Mg substituting for S in free-standing monolayer 2H-MoS₂ by r2SCAN+rVV10 (remark: a lower bound, as the guest's own compounds aren't counted; not checked against measurements) => E_form (neutral, Mo-rich, hcp Mg reservoir) 1.41 eV, E_form (neutral, S-rich, hcp Mg reservoir) 2.80 eV
Hf on W's site beside O on Se's site in free-standing monolayer 2H-WSe2 by r2SCAN+rVV10 (remark: a lower bound, as the guest's own compounds aren't counted; not checked against measurements) => defect formation energy (DFE) at q = 0, W-rich, with Hf relative to hcp Hf and O relative to O₂ gas -4.07 eV, defect formation energy (DFE) at q = 0, Se-rich, with Hf relative to hcp Hf and O relative to O₂ gas -4.88 eV
C-on-S substitutional defect in unsupported monolayer 2H-WS₂ subjected to 2% equibiaxial compression by rev-vdW-DF2 (remark: a lower bound, as the guest's own compounds aren't counted; not checked against measurements) => E_f (q = 0), W-rich, μ_C from graphite 2.44 eV, E_f (q = 0), S-rich, μ_C from graphite 3.66 eV
NO occupying one Se site in an unsupported 1T-phase PtSe₂ monolayer by rev-vdW-DF2 (remark: depends on the cell's size; not checked against measurements) => formation energy when neutral (from N2 gas, O2 gas and solid Se) 1.17 eV